Calculated properties

According to PBEsol ΔSCF on r2SCAN+rVV10 geometries, an F atom (bonded to B; one of 2 alike) of intact adsorbed BF3 on HfO$_{2}$($\bar{1}$11) (monoclinic, fluorinated, F coverage 18.3 nm⁻²) (adsorption density 0.76 nm⁻²) (remark: its lab check passed, but had no case like this; the surface is metastable, as it has a lower form; a bond of the surface opens) has a core-level F 1s binding energy (from the vacuum level of the adsorbate-free surface, calibrated to one measured line) of 692.69 eV.